Calculated properties

| compound | system | method | remark | result |
|---|---|---|---|---|
| F-terminated TiN(111) (a full F monolayer on the sites of the next N layer) | MoCl5 adsorbed, A = 0.93 nm² per cell | r²SCAN+rVV10 | - | adsorption-induced dipole moment per cell, positive if its positive end points away from the surface -0.89 e Å; adsorbate-induced work function shift 1.72 eV; ZPE correction to the adsorption energy 0.01 eV; ΔS_ads^harm at 250 °C, 1 bar -173 J/(mol K) |
| Ru(0001) surface covered by disordered RuO2 with 3.8 OH/nm² (Ru native-oxide model) | reaction Ru(chd)(CO)3 → C9H7O3Ru* + H* (by C-H scission; Ru(chd)(CO)3 = tricarbonyl(1,3-cyclohexadiene)ruthenium), A = 1.57 nm² per cell | rev-vdW-DF2//r²SCAN+rVV10 | r2SCAN+rVV10 missed its lab check on barriers; its electronic state is in doubt; one patch of a glass that a learned potential made | transition-state energy referenced to the reactants at infinite separation 0.27 eV |
| bare copper(111) | RuO4 adsorbed on a full inhibitor layer of 1-octanethiol (bound by OctSH → C8H17S* + ½ H2; 6.1 per nm²), lateral cell area 1.48 nm², under 10 Pa of gas | transition-state theory on r²SCAN+rVV10 | not checked against measurements; with estimated vibrations | log10(equilibrium coverage) of the molecularly adsorbed species at 250 °C, as a fraction of sites and with reactions neglected -5.2 |
| distorted bare cubic TaN(100) surface | reaction Hf(NMe2)4 → C8H23HfN4* + H* (by C-H scission, on the surface's metal atoms; Hf(NMe2)4 = tetrakis(dimethylamido)hafnium) at a full inhibitor layer of (dimethylamino)trimethylsilane (bound by SiMe3(NMe2) → SiC5H14N* + ½ H2; 1.9 per nm²), less one molecule per cell,, lateral cell area 1.54 nm², under 10 Pa of gas | transition-state theory on optB88-vdW//r²SCAN+rVV10 | not checked against measurements; its electronic state is in doubt; no path to this product was searched; the ideal slab's distortion is peculiar to this cell; with estimated vibrations | log10 kr (reverse reaction, kr in s⁻¹) at 250 °C -1.2 |
| amorphous HfO2 with 6.7 OH/nm² | reaction C6H4N3* + H2O → benzotriazole + OH* at a full inhibitor layer of benzotriazole (bound by benzotriazole + OH* → C6H4N3* + H2O; 4.2 per nm²), A = 1.19 nm² per cell | optB88-vdW//r²SCAN+rVV10 | r2SCAN+rVV10 missed its lab check on layers' densities and losses; one patch of a glass that a learned potential made | Ea from the adsorbed state 0.26 eV; transition-state energy referenced to the reactants at infinite separation -0.73 eV; adsorbed-product state energy with respect to the isolated reactants -0.79 eV; overall energy change of reaction from isolated reactants to isolated products 0.34 eV; by-product desorption energy 1.13 eV |
| amorphous Al2O3 with 7.2 OH per nm², carrying the product of O-H* + Ru(acac)2(CO)2 → O-Ru(acac)(CO)2* + Hacac | reaction Ru(acac)(CO)2* + H2 → RuH(CO)2* + Hacac, lateral cell area 2.22 nm², under 10 Pa of gas | transition-state theory on r²SCAN+rVV10 | not checked against measurements; one patch of a glass that a learned potential made; the slab has a lower form | log10 of the rate coefficient for desorption of the gaseous product in s⁻¹ at 250 °C 10.0; log10 of the reactive sticking coefficient at 250 °C -5.2 |
| Si(100)-(2×1), with one H on each dimer atom, carrying the product of Si-H* + Ru(tmm)(CO)3 → Si-Ru(CO)3(tmm·H)* | reaction Ru(CO)3(tmm·H)* + H2 → Ru(CO)2(tmm·H)(H2)* + CO, A = 1.18 nm² per cell | r²SCAN+rVV10 | not checked against measurements; the precursor's own reaction is doubtful | overall energy change of reaction from isolated reactants to isolated products 1.12 eV |
| bare Ru(0001) | reaction CoCp2 → C10H9Co* + H* (by C-H scission; CoCp2 = bis(cyclopentadienyl)cobalt) at a full inhibitor layer of butanethiol (bound by BuSH → C4H9S* + ½ H2; 5.7 per nm²), 1.57 nm² cell, gas at 10 Pa | transition-state theory on r²SCAN+rVV10 | not checked against measurements; a structure isn't fully relaxed; from a constrained structure, not a true saddle; the inhibitors move aside, over an unknown barrier; with estimated vibrations | Ea(from adsorbed state, 250 °C) in the Arrhenius rate law 4.55 eV; log10 A (s⁻¹), reaction from the adsorbed state, 250 °C 11.7; decadic logarithm of the rate coefficient in s⁻¹ for reaction out of the adsorbed state at 250 °C -32.1; log10 of the reactive sticking coefficient at 250 °C -44.6 |
| amorphous SiO2 with 4.1 OH/nm² | HfCl4 adsorbed on a full inhibitor layer of phenylphosphonic acid (bound by PhPO3H2 + OH* → PC6H6O3* + H2O; 3.4 per nm²), less one molecule per cell,, A = 1.45 nm² per cell | ωB97M-V//r²SCAN+rVV10 | not checked against measurements; one patch of a glass that a learned potential made; the slab has a lower form | ΔE_ads for the molecularly adsorbed state (negative = stable) -2.00 eV |
| bare cobalt(0001) | reaction [C4H7O]* + Hf(NMe2)4 → NMe2* + [C4H7O]Hf(NMe2)3* (Hf(NMe2)4 = tetrakis(dimethylamido)hafnium) at a full inhibitor layer of butanal (bound by butanal → C4H7O* + ½ H2; 6.1 per nm²), lateral cell area 1.47 nm², under 10 Pa of gas | transition-state theory on optB88-vdW//r²SCAN+rVV10 | not checked against measurements; from a constrained structure, not a true saddle; with estimated vibrations | decadic logarithm of the rate coefficient in s⁻¹ for reaction out of the adsorbed state at 250 °C -58.5 |
| hydroxylated ZrO2(-111) in the monoclinic phase, with 4.5 bridging OH/nm² | reaction [C4H8O]H* + MoCl5 → [C4H8O]MoCl4* + HCl at a full inhibitor layer of butanal (bound by butanal + H* → C4H9O*; 3.0 per nm²), less one molecule per cell,, A = 1.33 nm² per cell | rev-vdW-DF2//r²SCAN+rVV10 | not checked against measurements; other bonds change too | transition-state energy referenced to the reactants at infinite separation -0.96 eV; Ea from the adsorbed state 0.36 eV; overall energy change of reaction from isolated reactants to isolated products -1.74 eV |
| amorphous MoO3 with 4.1 OH/nm² (model of the native oxide on Mo) | MoO2Cl2 adsorbed on a full inhibitor layer of bis(dimethylamino)dimethylsilane (bound by SiMe2(NMe2)2 + H* → SiC4H12N* + C2H7N; 2.0 per nm²), less one molecule per cell,, A = 1.46 nm² per cell | transition-state theory on optB88-vdW//r²SCAN+rVV10 | not checked against measurements; one patch of a glass that a learned potential made; with estimated vibrations | activation energy of non-dissociative desorption at 400 °C (Arrhenius) 0.70 eV; 250 °C rate constant for desorption as the intact molecule, as log10(k/s⁻¹) 9.7; 400 °C rate constant for desorption as the intact molecule, as log10(k/s⁻¹) 11.2; 550 °C rate constant for desorption as the intact molecule, as log10(k/s⁻¹) 12.1 |
| wurtzite CoO(0001) with 5.7 bridging OH per nm² (a model of native cobalt oxide) | reaction O-H* + Ru(tmm)(CO)3 → O-Ru(CO)3(tmm·H)* (Ru(tmm)(CO)3 = tricarbonyl(trimethylenemethane)ruthenium) at a full inhibitor layer of (dimethylamino)trimethylsilane (bound by SiMe3(NMe2) + H* → SiC3H9* + C2H7N; 2.8 per nm²), less one molecule per cell,, A = 1.40 nm² per cell | r²SCAN+rVV10 | - | reacting H···C separation at the transition state 1.38 Å; reacting Ru···O separation at the transition state 2.16 Å; reacting O···H separation at the transition state 1.20 Å; reacting Ru···C separation at the transition state 3.23 Å |
| hydroxylated hexagonal La2O3(0001), with 10.0 OH per nm² | tetrakis(dimethylamido)hafnium adsorbed on a full inhibitor layer of aniline (bound by aniline + OH* → C6H6N* + H2O; 3.3 per nm²), less one molecule per cell,, 1.20 nm² cell | optB88-vdW//r²SCAN+rVV10 | not checked against measurements; the slab has a lower form; the surface has many forms, and lower ones may exist | ΔE_ads for the molecularly adsorbed state (negative = stable) -1.15 eV |
| bare tungsten(110) | tetrakis(dimethylamido)hafnium adsorbed on a full inhibitor layer of 1-octanethiol (bound by OctSH → C8H17S* + ½ H2; 6.1 per nm²), lateral cell area 1.48 nm², under 10 Pa of gas | transition-state theory on r²SCAN+rVV10 | not checked against measurements; with estimated vibrations | log10(equilibrium coverage) of the molecularly adsorbed species at 250 °C, as a fraction of sites and with reactions neglected -11.2 |
| Mo(110), with half a layer of O in threefold hollows (2×1) | HfCl4 adsorbed on a full inhibitor layer of (dimethylamino)trimethylsilane (bound by SiMe3(NMe2) → SiC3H9* + C2H6N*; 1.1 per nm²), less one molecule per cell,, 1.82 nm² cell, gas at 10 Pa | transition-state theory on r²SCAN+rVV10 | not checked against measurements; with estimated vibrations | log10(equilibrium coverage) of the molecularly adsorbed species at 250 °C, as a fraction of sites and with reactions neglected 0.0 |